[DD-RSH-CAM] α-GeSe (Pnma), P on Se's site: shortest P–Ge separation, defect charge 0 = 2.39 Å, P dopant offset from the lattice site at q = 0 = 0.11 Å, shortest P–Ge separation, defect charge -1 = 2.42 Å, P dopant offset from the lattice site at q = -1 = 0.13 Å